Calculated properties

Q: What does RPBE on rescaled r2SCAN geometries give for interstitial H paired with interstitial O in Al₂Cu (No. 140) (θ-phase structure, supercell of 96 sites, pair separation 4.39 Å, no shared host neighbors, H with 2 Al neighbors, O with 4 Al neighbors) (remark: not checked against measurements)?
A: The binding energy (positive for attraction) is 0.029 eV.

Task: estimate the RPBE on rev-vdW-DF2 geometries result for isolated Bi atom on a suspended pristine 1H-NbS₂ monolayer (remark: the same calculation in r2SCAN+rVV10 missed its lab check).
Answer: binding energy at the most stable site, relative to the free atom (positive = bound) 1.91 eV and energy of the transition state for crossing the sheet, with the free atom as zero 3.23 eV

Q: What does rev-vdW-DF2 give for one Al atom on a free-standing 1H-TaS₂ sheet with an O impurity on one S site of the upper surface (remark: the same calculation in r2SCAN+rVV10 missed its lab check)?
A: The binding energy at the most stable site, relative to the free atom (positive = bound) is 3.66 eV, the energy of the transition state for crossing the sheet, with the free atom as zero is -0.75 eV, the energy of the Al atom at its global minimum site, bulk Al as reference is -0.32 eV, the energy at the through-sheet saddle point with respect to bulk aluminum is 2.60 eV, the energy at the most stable site relative to an adatom on the pristine sheet is -0.23 eV and the energy of the penetration transition state referenced to the adatom on the pristine sheet is 2.68 eV.

Task: estimate the r2SCAN+rVV10 result for one Cu atom on a free-standing trigonal-prismatic (1H) MoS₂ monolayer lacking one S atom in the upper face and the S atom directly beneath it (remark: this method missed its lab check).
Answer: binding energy at the most stable site, relative to the free atom (positive = bound) 3.13 eV, energy of the transition state for crossing the sheet, with the free atom as zero -0.13 eV, energy of the Cu atom at its global minimum site, bulk Cu as reference 1.01 eV, energy at the through-sheet saddle point with respect to bulk copper 4.00 eV, energy at the most stable site relative to an adatom on the pristine sheet -1.35 eV and energy of the penetration transition state referenced to the adatom on the pristine sheet 1.65 eV

Q: What does RPBE on rescaled r2SCAN geometries give for the Al-Ti pair (Al on Cu's site and Ti on Cu's site) in Cu (Fm-3m) (108-site supercell) (remark: the same calculation in r2SCAN missed its lab check on indium's pairs in Cu and Ag)?
A: The maximum binding energy among the configurations examined (attraction positive) is 0.046 eV.

Task: estimate the PBEsol on rescaled r2SCAN geometries result for the Ti-N pair (Ti on Al's site and interstitial N) in Al (Fm-3m) (108-site supercell, 1.92 Å apart, sharing 3 host neighbours, N beside 3 Al) (remark: not checked against measurements; takes r2SCAN's k-mesh correction, which is too large for this functional; the interaction reaches far, so further shells and periodic images may matter).
Answer: binding energy (positive for attraction) -0.114 eV

Q: What does RPBE on r2SCAN+rVV10 geometries give for one Hf atom on a free-standing 1H-MoS₂ sheet with an O impurity on one S site of the upper surface (remark: the same calculation in r2SCAN+rVV10 missed its lab check; a lower state that displaces an atom of the sheet isn't counted)?
A: The binding energy at the most stable site, relative to the free atom (positive = bound) is 3.39 eV and the energy at the most stable site relative to an adatom on the pristine sheet is -1.46 eV.

Q: What does rev-vdW-DF2 on r2SCAN+rVV10 geometries give for single Sc atom on unsupported graphene with a six-carbon pore, one hexagon in size, whose 6 pore-edge atoms are substituted by O (remark: the same calculation in r2SCAN+rVV10 missed its lab check)?
A: The binding energy at the most stable site, relative to the free atom (positive = bound) is 1.86 eV and the energy at the most stable site relative to an adatom on the pristine sheet is -0.31 eV.

Q: What does r2SCAN+rVV10 give for Fe on pristine free-standing 1L h-BN (single atom) (remark: this method missed its lab check)?
A: The binding energy at the most stable site, relative to the free atom (positive = bound) is 0.39 eV, the energy of the transition state for crossing the sheet, with the free atom as zero is 4.89 eV, the energy of the Fe atom at its global minimum site, bulk Fe as reference is 4.49 eV and the energy at the through-sheet saddle point with respect to bulk iron is 9.77 eV.

Q: What does r2SCAN+rVV10 give for one Zn atom on unsupported monolayer h-BN with a four-atom pore (one N and its three neighbours missing) (remark: this method missed its lab check)?
A: The binding energy at the most stable site, relative to the free atom (positive = bound) is 4.31 eV, the energy of the Zn atom at its global minimum site, bulk Zn as reference is -2.63 eV and the energy at the most stable site relative to an adatom on the pristine sheet is -4.17 eV.

Task: estimate the HSE06+rVV10 on r2SCAN+rVV10 geometries result for one aluminum atom on free-standing graphene with a double vacancy whose 4 edge atoms are replaced by oxygen (remark: the same calculation in r2SCAN+rVV10 missed its lab check).
Answer: binding energy at the most stable site, relative to the free atom (positive = bound) 1.66 eV, energy of the transition state for crossing the sheet, with the free atom as zero -0.11 eV, energy at the most stable site relative to an adatom on the pristine sheet -0.53 eV and energy of the penetration transition state referenced to the adatom on the pristine sheet 1.03 eV

Task: estimate the rev-vdW-DF2 on r2SCAN+rVV10 geometries result for Cu single atom + V_S(top) in free-standing 1T-TiS₂ monolayer (remark: the same calculation in r2SCAN+rVV10 missed its lab check).
Answer: binding energy at the most stable site, relative to the free atom (positive = bound) 2.89 eV, energy of the transition state for crossing the sheet, with the free atom as zero -1.77 eV, energy at the most stable site relative to an adatom on the pristine sheet 0.22 eV and energy of the penetration transition state referenced to the adatom on the pristine sheet 1.33 eV

Task: estimate the rev-vdW-DF2 on r2SCAN+rVV10 geometries result for one F atom on free-standing monolayer 1H-MoS2 with O in place of one S of the upper face (remark: barely checked against measurements).
Answer: binding energy at the most stable site (relative to the free atom, positive if bound) 1.72 eV and energy relative to ½ F2 (at its deepest site) -0.55 eV

Q: What does r2SCAN+rVV10 on rev-vdW-DF2 geometries give for one Mo atom on a free-standing trigonal-prismatic (1H) NbS₂ monolayer lacking one S atom in the upper face and the S atom directly beneath it (remark: this method missed its lab check; noisy, as this method makes the sheet falsely magnetic)?
A: The binding energy at the most stable site, relative to the free atom (positive = bound) is 5.00 eV, the energy of the transition state for crossing the sheet, with the free atom as zero is -2.68 eV, the energy at the most stable site relative to an adatom on the pristine sheet is -0.82 eV and the energy of the penetration transition state referenced to the adatom on the pristine sheet is 1.49 eV.

Task: estimate the rev-vdW-DF2 on r2SCAN+rVV10 geometries result for Co adatom on free-standing N-doped monovacancy graphene, with the 3 atoms around the C vacancy replaced by N (remark: the same calculation in r2SCAN+rVV10 missed its lab check).
Answer: binding energy at the most stable site, relative to the free atom (positive = bound) 4.93 eV, energy of the transition state for crossing the sheet, with the free atom as zero -3.39 eV, energy at the most stable site relative to an adatom on the pristine sheet -4.15 eV and energy of the penetration transition state referenced to the adatom on the pristine sheet -2.61 eV

Task: estimate the HSE06+rVV10 on r2SCAN+rVV10 geometries result for Cr adatom on free-standing N-doped monovacancy graphene, with the 3 atoms around the C vacancy replaced by N (remark: the same calculation in r2SCAN+rVV10 missed its lab check).
Answer: binding energy at the most stable site, relative to the free atom (positive = bound) 3.72 eV and energy at the most stable site relative to an adatom on the pristine sheet -3.46 eV

Task: estimate the RPBE on r2SCAN+rVV10 geometries result for one Sn atom on free-standing monolayer 1H-MoS2 with two neighbouring empty S columns (remark: the same calculation in r2SCAN+rVV10 missed its lab check; a lower state that displaces an atom of the sheet isn't counted).
Answer: binding energy at the most stable site, relative to the free atom (positive = bound) 2.71 eV and energy at the most stable site relative to an adatom on the pristine sheet -2.08 eV

Q: What does RPBE on r2SCAN+rVV10 geometries give for Bi adatom on a free-standing 1H-WS₂ monolayer with two neighbouring V_S2 column vacancies, top and bottom S missing in each (remark: the same calculation in r2SCAN+rVV10 missed its lab check; a lower state that displaces an atom of the sheet isn't counted)?
A: The binding energy at the most stable site, relative to the free atom (positive = bound) is 1.93 eV and the energy at the most stable site relative to an adatom on the pristine sheet is -2.00 eV.

Q: What does r2SCAN+rVV10 give for single copper adatom on suspended monolayer PtS₂ (1T polytype) without defects (remark: this method missed its lab check)?
A: The binding energy at the most stable site, relative to the free atom (positive = bound) is 2.25 eV, the energy of the transition state for crossing the sheet, with the free atom as zero is -0.06 eV, the energy of the Cu atom at its global minimum site, bulk Cu as reference is 1.89 eV and the energy at the through-sheet saddle point with respect to bulk copper is 4.08 eV.

Q: What does r2SCAN+rVV10 give for Ni adatom on free-standing 1L 1H-MoS₂ with a MoS6 nanopore (one Mo and all six S bonded to it absent) (remark: this method missed its lab check; the empty opening is metastable)?
A: The binding energy at the most stable site, relative to the free atom (positive = bound) is 5.44 eV, the energy of the Ni atom at its global minimum site, bulk Ni as reference is -0.60 eV and the energy at the most stable site relative to an adatom on the pristine sheet is -2.17 eV.

Task: estimate the rev-vdW-DF2 on r2SCAN+rVV10 geometries result for isolated Zn atom on a suspended pristine 1H-MoTe₂ monolayer (remark: the same calculation in r2SCAN+rVV10 missed its lab check).
Answer: binding energy at the most stable site, relative to the free atom (positive = bound) 0.14 eV and energy of the transition state for crossing the sheet, with the free atom as zero 2.13 eV

Task: estimate the r2SCAN+rVV10 result for single Mo atom on Se-deficient freestanding monolayer 1T-HfSe₂, with a closest pair of Se atoms removed from the top and bottom surfaces (remark: this method missed its lab check; includes a lasting relaxation of the sheet; the empty opening is metastable).
Answer: binding energy at the most stable site, relative to the free atom (positive = bound) 3.63 eV, energy of the Mo atom at its global minimum site, bulk Mo as reference 2.36 eV and energy at the most stable site relative to an adatom on the pristine sheet -0.90 eV

Q: What does r2SCAN+rVV10 give for a single Bi atom on free-standing graphene with a one-ring six-atom hole (remark: this method missed its lab check)?
A: The binding energy at the most stable site, relative to the free atom (positive = bound) is 5.35 eV, the energy of the Bi atom at its global minimum site, bulk Bi as reference is -2.80 eV and the energy at the most stable site relative to an adatom on the pristine sheet is -5.17 eV.

Task: estimate the rev-vdW-DF2 on r2SCAN+rVV10 geometries result for single gold atom on free-standing monolayer 1H-MoS₂ with O in place of both S atoms of one column (remark: the same calculation in r2SCAN+rVV10 missed its lab check; a site away from the opening is lower).
Answer: binding energy at the most stable site, relative to the free atom (positive = bound) 0.82 eV and energy at the most stable site relative to an adatom on the pristine sheet 0.08 eV

Task: estimate the RPBE on r2SCAN+rVV10 geometries result for one Sr atom on freestanding single-layer graphene hosting a DV(555-777) defect (remark: the same calculation in r2SCAN+rVV10 missed its lab check).
Answer: binding energy at the most stable site, relative to the free atom (positive = bound) 2.24 eV, energy of the transition state for crossing the sheet, with the free atom as zero 7.17 eV, energy at the most stable site relative to an adatom on the pristine sheet -1.88 eV and energy of the penetration transition state referenced to the adatom on the pristine sheet 7.53 eV

Q: What does rev-vdW-DF2 on r2SCAN+rVV10 geometries give for one Ru atom on a free-standing 1H-WS₂ sheet with an isolated W vacancy (remark: the same calculation in r2SCAN+rVV10 missed its lab check)?
A: The binding energy at the most stable site, relative to the free atom (positive = bound) is 10.62 eV, the energy of the transition state for crossing the sheet, with the free atom as zero is -5.62 eV, the energy at the most stable site relative to an adatom on the pristine sheet is -7.75 eV and the energy of the penetration transition state referenced to the adatom on the pristine sheet is -2.74 eV.

Q: What does RPBE on r2SCAN+rVV10 geometries give for one Fe atom on a free-standing 1H-WS₂ sheet with an O impurity on one S site of the upper surface (remark: the same calculation in r2SCAN+rVV10 missed its lab check)?
A: The binding energy at the most stable site, relative to the free atom (positive = bound) is 1.24 eV, the energy of the transition state for crossing the sheet, with the free atom as zero is 2.41 eV, the energy at the most stable site relative to an adatom on the pristine sheet is -0.02 eV and the energy of the penetration transition state referenced to the adatom on the pristine sheet is 3.62 eV.

Q: What does rev-vdW-DF2 on r2SCAN+rVV10 geometries give for Rh single atom + V_S(top) in free-standing 1T-TiS₂ monolayer (remark: the same calculation in r2SCAN+rVV10 missed its lab check)?
A: The binding energy at the most stable site, relative to the free atom (positive = bound) is 5.35 eV, the energy of the transition state for crossing the sheet, with the free atom as zero is -4.00 eV, the energy at the most stable site relative to an adatom on the pristine sheet is -0.22 eV and the energy of the penetration transition state referenced to the adatom on the pristine sheet is 1.13 eV.

Q: What does HSE06+rVV10 on r2SCAN+rVV10 geometries give for single iridium adatom on suspended monolayer HfS₂ (1T polytype) without defects (remark: the same calculation in r2SCAN+rVV10 missed its lab check)?
A: The binding energy at the most stable site, relative to the free atom (positive = bound) is 4.78 eV.

Task: estimate the r2SCAN+rVV10 result for K adatom on a free-standing GaSe monolayer containing a single top-layer Se vacancy (remark: this method missed its lab check).
Answer: binding energy at the most stable site, relative to the free atom (positive = bound) 2.30 eV, energy of the K atom at its global minimum site, bulk K as reference -1.38 eV and energy at the most stable site relative to an adatom on the pristine sheet -1.19 eV

Q: What does RPBE on rev-vdW-DF2 geometries give for Zr single atom + V_S(top) in free-standing 1H-TaS₂ monolayer (remark: the same calculation in r2SCAN+rVV10 missed its lab check)?
A: The binding energy at the most stable site, relative to the free atom (positive = bound) is 6.05 eV, the energy of the transition state for crossing the sheet, with the free atom as zero is -3.96 eV, the energy at the most stable site relative to an adatom on the pristine sheet is 0.50 eV and the energy of the penetration transition state referenced to the adatom on the pristine sheet is 2.58 eV.

Task: estimate the HSE06+rVV10 on r2SCAN+rVV10 geometries result for one Pb atom on free-standing pristine monolayer 1T-HfS2 (remark: the same calculation in r2SCAN+rVV10 missed its lab check).
Answer: binding energy at the most stable site, relative to the free atom (positive = bound) 1.81 eV